Calculated properties

When acetylacetone (enol) adsorbed on hydroxylated wurtzite ZnO(10-10), with 3.0 terminal OH, 3.0 bridging OH and 3.0 H2O per nm² (molecularly adsorbed at 0.75 per nm²) is calculated with ωB97M-V//r²SCAN+rVV10 (remark: not checked against measurements; at best metastable, as a reacted form is lower in r2SCAN+rVV10), the electronic adsorption energy ΔE_ads, exothermic negative is -0.71 eV.
When a C atom (in a molecule with no bond to the surface; bonded to H and 2 C; one of 5 alike) of intact adsorbed aniline on α-cristobalite SiO2(101) surface with 2.4 OSi(CH3)3 and 2.4 OH groups per nm² (surface coverage 0.61 nm⁻²) is calculated with PBEsol ΔSCF on r²SCAN+rVV10 geometries (remark: not checked against measurements; one of several forms of this termination), the core-level C 1s binding-energy shift (relative to C bonded to H and 2 C in gaseous aniline, 1.39 and 1.40 Å from its heavy neighbours) is -0.80 eV.
We ran LAK on r²SCAN geometries on a Zn atom (bonded to 4 O; 2.96 Å from the defect) at an O vacancy holding one H (charge -1; as H on metal; the missing O was bonded to 2 In and 2 Zn; nearest metals In at 1.7 Å, Zn at 1.9 Å, Zn at 2.0 Å, Zn at 2.6 Å and Zn at 3.3 Å) in a-In–Ga–Zn–O with cation ratio In:Ga:Zn = 1:1:2 (remark: such values missed their lab check; a learned potential made the glass; it may ionize in a larger cell; metals trap two of the electrons, and in HSE06 such forms are almost never as stable as charge +1; includes a lasting rearrangement of the glass) and found that its zinc-67 quadrupolar coupling C_Q is 20.1 MHz.
When an O atom (neighbours Zn at 1.94 Å (which has 5 O), Ga at 2.00 Å (5 O), Zn at 2.05 Å (4 O), In at 2.11 Å (6 O); 2.43 Å from the defect) at interstitial H (charge -1; as H on metal; nearest metals Zn at 1.7 Å, Ga at 1.9 Å, In at 3.0 Å, In at 3.3 Å and Zn at 3.4 Å) in InGaZnO4 (amorphous) is calculated with LAK on r²SCAN geometries (remark: such values missed their lab check; a learned potential made the glass; usually not the lowest form at this charge), the ¹⁷O quadrupole coupling C_Q (eQV_zz/h) is -2.13 MHz and the electric field gradient asymmetry parameter is 0.74.
We ran HSE06 hybrid DFT on a pair made of Si replacing In and the O self-interstitial in bixbyite indium(III) oxide (charge +2, spin 1/2, on the In site with 6 O at a mean 2.19 Å, about C1 symmetry, nucleus: O with 1 O at 1.32 Å and 3 In at 2.21 to 2.49 Å, 1.32 Å from the atom with the most spin) and found that its ¹⁷O isotropic hyperfine coupling constant is -32.6 MHz, its axial component of the ¹⁷O hyperfine tensor, (A∥ − A_iso)/2 is -62.0 MHz, its ¹⁷O nuclear quadrupole coupling e²Qq/h is -14.7 MHz, its asymmetry parameter η is 0.70, its Voronoi atomic spin population ρ is 0.339 electrons and its PAW-sphere s spin population of the atom is 0.006 electrons.
We ran r²SCAN+rVV10//rev-vdW-DF2 on SiH2Br on Mo(111) (remark: the same calculation in rev-vdW-DF2 missed its lab check; some starts fell apart, so it may be short-lived) and found that its formation energy (gas-phase references: SiH4, HBr, H2) is -3.21 eV.
When an added Si atom (bonded to 4 O at 1.61 to 1.66 Å; 3.2 Å into the amorphous HfO2 from the electrode's outer plane) at Si on Hf's site (3.2 Å into the amorphous HfO2 from the electrode's outer plane) in a stack of a-HfO2 between two Ti3AlC(001) contacts is calculated with r2SCAN meta-GGA (remark: one small model of the interface; the stack's own moments are left out), the net atomic charge of Si from Bader analysis of the ground state is 3.31 e and the increase in electron population on the core-hole atom from states within about 1 eV of the Fermi energy is 0.11.
When a free-standing (001) film of 6 cation layers cut from antipolar orthorhombic (Pbca) Hf0.5Zr0.5O2 (indexed on a 10.0 × 5.2 × 5.1 Å cell, Hf and Zr in alternate planes, in-plane lattice relaxed, with areas as cut, bare) is calculated with r²SCAN+rVV10 (remark: not checked against measurements), the E_surf (mean of both faces) is 2.13 J/m^2, the energy with respect to the bulk monoclinic (P21/c) phase is 603.1 meV per cation, the energy of the parent bulk crystal relative to the bulk monoclinic (P21/c) phase is 22.0 meV per cation and the size of the vacuum-level shift from one face to the other is 0.00 eV.
When O-vacancy defect in a-In-Ga-Zn-O of metal composition In:Ga:Zn = 1:1:4 (atomic) (realization no. 5 of the 156-atom cell, electron chemical potential at the CBM, atomic reference ½O2) is calculated with HSE06 (relaxed in HSE06) (remark: a learned potential made the glass; not checked against measurements; corrected for the glass's own relaxation), the E_f + E_m (lowest formation energy, long-range migration barrier), q = +2 is 3.69 eV.
When aqueous C5H11NO2S (singlet, protonated at amine N; ligand, in any protonation state: L-methioninate) is calculated with B3LYP-D4/C-PCM with no outer waters, the maximum harmonic frequency ω_max is 3508 cm-1.
We ran DFT-LDA on polar orthorhombic (Pca21) HfO2 ((011) film at +3% biaxial strain, single domain, axis 1 the long one and 3 along the polarization as counted from fluorite) (remark: not checked against measurements) and found that its piezoelectric modulus d33,f of a laterally clamped film along the surface normal is -2.76 pm/V.
When a Pca2_1 ZrO2 (111) slab in vacuum (8 cation layers) (polar axis: c, adsorbed H2O: 4 per face, cell area: 46 Å²) is calculated with LDA on r²SCAN+rVV10 geometries (remark: the same calculation in r2SCAN+rVV10 missed its lab check; includes the effect of the field from its faces' net charge), the ΔE_ads per H2O vs. the bare slab (exothermic if negative) is -1.523 eV.
We ran r²SCAN+rVV10 on tricarbonyl(trimethylenemethane)ruthenium adsorbed on a full inhibitor layer of butanethiol (bound by BuSH + OH* → C4H9S* + H2O; 2.7 per nm²), less one molecule per cell, on amorphous TiO2 with 4.1 OH per nm² (1.46 nm² cell) (remark: not checked against measurements; one patch of a glass that a learned potential made) and found that its E_ads of the molecule (negative = bound) is -0.61 eV.
When Si at the coincidence-site-lattice interface Ru(0001)/β-Si3N4(0001) (one solute per 1.58 nm² of interface, lattice-matched at 25:3 surface cells with a 30° twist, mismatch strain of 2.6% and 2.6% taken up by Si3N4) is calculated with r2SCAN meta-GGA (remark: this method missed its lab check; an idealized interface, with no sites tried inside the Si3N4), the solute-induced change in the work of separation per solute atom in the Rice-Wang model, solute on the Ru side after fracture (negative = embrittling) is -0.10 eV and the ΔW_sep (solute on the Ru fracture surface) is -0.01 J/m^2.
When HCl on AlN(0001) with 75% of top Al sites capped by OH and 25% by H2O (coverage 1.00 per nm², reacted: split into Cl (unbound) and H (on O), 1 Cl-H bond opened) is calculated with rev-vdW-DF2//r²SCAN+rVV10 (remark: not checked against measurements; the slab has an unscreened polarization field; the surface is metastable, as it has a lower form; other products may be lower), the ΔE_ads, reactive, from the gas phase (exothermic < 0) is -0.90 eV.
We ran r2SCAN meta-GGA on Hf0.5Zr0.5O2 (Pca2₁) doped with C at 6.25% of the cation sublattice (relaxed lattice parameters and positions (zero stress), one Hf15Zr15C2O64 SQS, no configurational averaging) (remark: not checked against measurements) and found that its average high-frequency dielectric constant ε_∞ is 4.72.
When CHC* → CH* + C* on Ru(0001) is calculated with rev-vdW-DF2 (remark: this method missed its lab check), the activation energy from the adsorbed reactant is 1.04 eV.
When wz-Al0.67Sc0.33N with a cation-site La concentration of 12.5% (relaxed lattice parameters and positions (zero stress), one Al26Sc16La6N48 SQS, no configurational averaging) is calculated with r²SCAN+rVV10, the N effective coordination number is 3.5 and the d_mean(N), bond length is 1.983 Å.
When a C atom (in C9H17HfN2; bonded to 3 H and N; one of 4 alike) of the adsorbed product of the step N-H* + HfCp(NMe2)3 → N-Hf(C5H5)(NMe2)2* + HNMe2 on β-Si3N4(0001) termination carrying 6.0 NH2 + 6.0 NH per nm² (surface coverage 0.67 nm⁻²) is calculated with PBEsol ΔSCF on r²SCAN+rVV10 geometries (remark: not checked against measurements; the product may have lower forms), the BE(C 1s) − BE(C 1s of C bound to 3 H and one N in gas-phase HfCp(NMe2)3) is -0.98 eV.
We ran ωB97M-V//ωB97X-D3(BJ) on gas-phase ICl homolysis to I and Cl (remark: not checked against measurements) and found that its bond dissociation energy D_0 is 2.04 eV.
We ran r²SCAN+rVV10 on tetrakis(dimethylamido)hafnium adsorbed on a full inhibitor layer of 1-hexyne (bound by BuCCH → C6H9* + ½ H2; 5.4 per nm²), less one molecule per cell, on pristine W(110) (A = 1.48 nm² per cell) and found that its smallest separation between an Hf atom of the molecule and an H atom of an inhibitor is 3.33 Å, its z(Hf, precursor) − z(top heavy atom, undisturbed layer) is 3.3 Å and its total Bader charge of the adsorbed molecule is 0.02 e.
We ran HSE06 hybrid DFT on an In dangling bond (back-bonded to two As and one O) near the HfO2/In-terminated InAs(001) interface (0.3 Å into the InAs from interface 1, the upper cation-terminated (001) face of InAs against HfO2, total charge +1, reaction: In-H + H on an anion → bare In + H2) (remark: one path at one site in one model; an end point may not be fully relaxed; not checked against measurements) and found that its initial state energy (E_IS) with respect to the isolated neutral DB, gaseous H2 and a hole at the InAs valence band edge is -1.51 eV and its relative TS energy (reference: neutral dangling bond alone + H2 gas + hole at E_v of InAs) is -0.69 eV.
When the gas-phase dissociative electron attachment e⁻ + CuCp(OH2) → CuCp⁻ + H2O is calculated with r²SCAN-D4//ωB97X-D3(BJ) (remark: not checked against measurements; a structure keeps a stray imaginary mode), the thermochemical threshold at 0 K is -0.03 eV.
When a Cl atom (bonded to Ti, and to Al of the surface; Cl-Ti 2.47 Å, Cl-surface Al 2.27 Å) of intact adsorbed TiCl4 on clean α-Al2O3(0001) surface (surface coverage 0.73 nm⁻²) is calculated with r²SCAN on r²SCAN+rVV10 geometries (remark: partly dissociated, with a bond stretched by over 18%), the Bader atomic charge q(Cl) in the electronic ground state is -0.70 e, the Bader charge on Cl in the core-hole state, including the charge of the hole is 0.02 e and the gain in QTAIM electron population of the adsorbate due to the core hole (exaggerates the charge transfer) is 0.23.